Relaxed structures from a DFT study of N on Se's site in WSe2 (P63/mmc); 2H polytype, at the measured lattice

They can include metastable forms, forms that only their symmetry keeps from distorting, and reference structures, such as a clean host or a free molecule. Many lattices were held, and may come from another functional. Learned potentials proposed many of the starting structures, and made any amorphous part.

A supercell with the defect (1 N, 47 Se and 24 W atoms, charge -1), relaxed in r2SCAN:
72
Lattice="-9.846 5.6846 0 -9.846 -5.6846 0 3.282 0 12.96" pbc="T T T"
Se -8.2 -4.74 1.581
Se -13.122 -1.899 1.586
Se -9.839 -1.899 1.586
Se -6.557 -1.899 1.587
Se -3.279 -1.9 1.59
Se -14.762 0.944 1.585
Se -11.48 0.944 1.586
Se -8.198 0.944 1.585
Se -4.915 0.944 1.586
Se -1.634 0.947 1.591
Se -9.837 3.783 1.586
Se -6.557 3.785 1.581
W -8.195 4.735 3.247
W -9.834 -3.793 3.255
W -6.558 -3.795 3.253
W -14.763 -0.951 3.252
W -11.478 -0.951 3.253
W -1.631 -0.952 3.253
W -8.197 -0.949 3.253
W -4.916 -0.949 3.256
W -13.12 1.89 3.255
W -9.836 1.892 3.255
W -6.556 1.895 3.252
W -3.274 1.893 3.256
Se -8.198 -4.748 4.922
Se -13.123 -1.897 4.921
Se -9.838 -1.898 4.92
Se -6.558 -1.9 4.92
Se -3.274 -1.899 4.921
Se -14.764 0.943 4.921
Se -11.478 0.944 4.92
Se -8.197 0.946 4.922
Se -4.918 0.947 4.921
Se -1.631 0.942 4.921
Se -9.832 3.79 4.921
Se -6.562 3.79 4.92
Se -11.496 -0.944 8.03
Se -8.214 -0.93 8.036
Se -4.931 -0.945 8.03
Se -13.145 1.893 8.034
Se -3.276 1.889 8.034
Se -9.803 -3.841 8.056
Se -6.619 -3.843 8.06
Se -14.849 -0.958 8.059
Se -1.575 -0.957 8.056
Se -9.827 1.969 8.058
Se -6.595 1.967 8.057
N -8.211 4.741 8.747
W -8.215 -4.88 9.749
W -13.136 -1.906 9.697
W -9.847 -1.886 9.698
W -6.584 -1.886 9.699
W -3.289 -1.901 9.698
W -14.782 0.948 9.71
W -1.636 0.944 9.707
W -11.504 0.958 9.698
W -8.213 0.962 9.709
W -4.92 0.954 9.698
W -6.698 3.863 9.748
W -9.726 3.868 9.751
Se -9.835 -3.786 11.367
Se -6.589 -3.79 11.365
Se -14.785 -0.959 11.364
Se -1.637 -0.956 11.366
Se -11.496 -0.944 11.359
Se -8.213 -0.936 11.366
Se -4.93 -0.943 11.36
Se -13.137 1.897 11.366
Se -9.858 1.917 11.366
Se -6.56 1.913 11.366
Se -3.278 1.892 11.367
Se -8.211 4.741 11.593

A supercell with the defect (1 N, 47 Se and 24 W atoms, charge -1), relaxed in HSE06:
72
Lattice="-9.846 5.6846 0 -9.846 -5.6846 0 3.282 0 12.96" pbc="T T T"
Se -8.198 -4.742 1.593
Se -13.119 -1.902 1.598
Se -9.837 -1.901 1.598
Se -6.555 -1.901 1.598
Se -3.277 -1.903 1.601
Se -14.76 0.942 1.597
Se -11.478 0.941 1.597
Se -8.196 0.942 1.597
Se -4.913 0.941 1.598
Se -1.632 0.946 1.601
Se -9.836 3.781 1.597
Se -6.554 3.783 1.593
W -8.193 4.732 3.246
W -9.833 -3.796 3.254
W -6.556 -3.797 3.251
W -14.761 -0.953 3.251
W -11.477 -0.953 3.253
W -8.195 -0.952 3.252
W -4.914 -0.952 3.255
W -1.629 -0.953 3.251
W -13.118 1.888 3.253
W -9.835 1.89 3.253
W -6.554 1.892 3.251
W -3.272 1.89 3.255
Se -8.195 -4.75 4.907
Se -13.121 -1.899 4.907
Se -9.836 -1.9 4.907
Se -6.556 -1.903 4.907
Se -3.272 -1.901 4.907
Se -14.762 0.941 4.906
Se -11.476 0.942 4.908
Se -8.195 0.944 4.907
Se -4.916 0.944 4.908
Se -1.629 0.94 4.908
Se -9.831 3.788 4.905
Se -6.559 3.787 4.907
Se -11.498 -0.941 8.045
Se -8.217 -0.927 8.049
Se -4.933 -0.943 8.045
Se -13.149 1.895 8.048
Se -3.276 1.89 8.047
Se -9.805 -3.837 8.072
Se -6.62 -3.839 8.074
Se -14.85 -0.956 8.073
Se -1.578 -0.957 8.071
Se -9.832 1.969 8.072
Se -6.595 1.969 8.071
N -8.213 4.743 8.758
W -8.216 -4.88 9.75
W -13.138 -1.906 9.699
W -9.847 -1.882 9.7
W -6.588 -1.883 9.7
W -3.291 -1.901 9.7
W -1.638 0.946 9.709
W -14.783 0.95 9.711
W -11.508 0.961 9.7
W -8.215 0.964 9.71
W -4.92 0.958 9.699
W -6.702 3.867 9.748
W -9.726 3.871 9.751
Se -11.498 -0.942 11.348
Se -4.933 -0.94 11.347
Se -9.835 -3.785 11.355
Se -6.592 -3.789 11.353
Se -14.789 -0.958 11.351
Se -1.635 -0.955 11.354
Se -8.215 -0.933 11.356
Se -13.141 1.899 11.357
Se -9.859 1.92 11.354
Se -6.563 1.918 11.353
Se -3.28 1.893 11.356
Se -8.213 4.742 11.581

A supercell with the defect (1 N, 47 Se and 24 W atoms, charge -1), relaxed in PBEsol:
72
Lattice="-9.846 5.6846 0 -9.846 -5.6846 0 3.282 0 12.96" pbc="T T T"
Se -8.196 -4.74 1.576
Se -13.117 -1.901 1.582
Se -9.835 -1.9 1.582
Se -6.554 -1.899 1.583
Se -3.276 -1.902 1.584
Se -14.757 0.943 1.581
Se -11.478 0.942 1.581
Se -8.195 0.943 1.581
Se -4.91 0.942 1.582
Se -1.631 0.946 1.584
Se -9.834 3.781 1.578
Se -6.552 3.784 1.576
W -1.628 -0.953 3.25
W -8.192 4.734 3.244
W -9.831 -3.794 3.254
W -6.553 -3.796 3.251
W -14.758 -0.952 3.251
W -11.474 -0.952 3.253
W -4.912 -0.95 3.255
W -8.193 -0.949 3.253
W -13.117 1.889 3.254
W -9.833 1.891 3.252
W -6.551 1.893 3.251
W -3.269 1.891 3.256
Se -8.194 -4.748 4.922
Se -13.12 -1.898 4.924
Se -9.834 -1.899 4.924
Se -6.554 -1.901 4.923
Se -3.27 -1.899 4.924
Se -14.761 0.942 4.924
Se -11.475 0.943 4.924
Se -8.194 0.947 4.925
Se -4.915 0.946 4.924
Se -1.626 0.94 4.924
Se -9.831 3.788 4.92
Se -6.557 3.788 4.92
Se -11.5 -0.943 8.025
Se -8.218 -0.929 8.034
Se -4.935 -0.945 8.026
Se -13.15 1.893 8.032
Se -3.28 1.89 8.031
Se -9.808 -3.835 8.054
Se -6.621 -3.838 8.059
Se -14.848 -0.957 8.059
Se -1.584 -0.958 8.054
Se -9.835 1.967 8.056
Se -6.595 1.964 8.055
N -8.215 4.742 8.756
W -8.219 -4.876 9.749
W -13.138 -1.904 9.698
W -9.854 -1.885 9.699
W -6.585 -1.884 9.7
W -3.294 -1.899 9.699
W -14.785 0.949 9.713
W -1.64 0.945 9.707
W -11.507 0.957 9.699
W -8.216 0.962 9.71
W -4.925 0.952 9.698
W -6.699 3.862 9.747
W -9.732 3.868 9.75
Se -9.839 -3.785 11.371
Se -6.594 -3.788 11.37
Se -14.789 -0.96 11.368
Se -1.639 -0.956 11.37
Se -11.5 -0.943 11.365
Se -8.217 -0.935 11.37
Se -4.933 -0.942 11.366
Se -13.14 1.899 11.37
Se -9.861 1.919 11.369
Se -6.563 1.915 11.37
Se -3.282 1.893 11.37
Se -8.215 4.742 11.598

A supercell with the defect (1 N, 47 Se and 24 W atoms, charge -1), relaxed in RPBE:
72
Lattice="-9.846 5.6846 0 -9.846 -5.6846 0 3.282 0 12.96" pbc="T T T"
Se -8.198 -4.736 1.557
Se -13.12 -1.895 1.562
Se -9.837 -1.896 1.562
Se -6.556 -1.895 1.562
Se -3.277 -1.896 1.566
Se -14.759 0.948 1.562
Se -11.479 0.948 1.561
Se -8.197 0.949 1.561
Se -4.913 0.948 1.563
Se -1.633 0.951 1.566
Se -9.835 3.787 1.563
Se -6.555 3.79 1.558
W -8.193 4.739 3.248
W -9.832 -3.79 3.255
W -6.556 -3.792 3.252
W -14.761 -0.947 3.253
W -11.476 -0.946 3.253
W -8.194 -0.945 3.252
W -4.914 -0.946 3.255
W -1.628 -0.947 3.253
W -13.118 1.894 3.255
W -9.834 1.897 3.255
W -6.554 1.899 3.253
W -3.271 1.897 3.256
Se -8.196 -4.745 4.947
Se -13.121 -1.892 4.944
Se -9.836 -1.894 4.943
Se -6.557 -1.897 4.943
Se -3.272 -1.894 4.945
Se -14.762 0.948 4.944
Se -11.476 0.948 4.944
Se -1.628 0.947 4.946
Se -8.195 0.951 4.945
Se -4.917 0.951 4.944
Se -9.83 3.795 4.946
Se -6.56 3.794 4.947
Se -9.808 -3.842 8.032
Se -6.619 -3.844 8.036
Se -14.846 -0.962 8.036
Se -4.934 -0.95 8.006
Se -1.581 -0.962 8.031
Se -11.498 -0.946 8.005
Se -8.216 -0.935 8.013
Se -13.146 1.89 8.013
Se -3.28 1.886 8.012
Se -9.831 1.962 8.034
Se -6.595 1.959 8.034
N -8.213 4.737 8.726
W -8.217 -4.877 9.746
W -13.137 -1.908 9.697
W -9.853 -1.891 9.699
W -6.584 -1.891 9.699
W -3.292 -1.902 9.699
W -14.783 0.944 9.711
W -4.925 0.947 9.698
W -1.64 0.94 9.707
W -11.503 0.953 9.699
W -8.215 0.956 9.71
W -9.734 3.861 9.748
W -6.694 3.856 9.744
Se -9.838 -3.79 11.39
Se -6.59 -3.793 11.388
Se -14.786 -0.964 11.388
Se -1.64 -0.961 11.39
Se -11.498 -0.948 11.386
Se -8.215 -0.942 11.39
Se -4.932 -0.947 11.386
Se -13.138 1.894 11.39
Se -9.858 1.913 11.39
Se -6.562 1.909 11.389
Se -3.282 1.888 11.39
Se -8.212 4.737 11.607
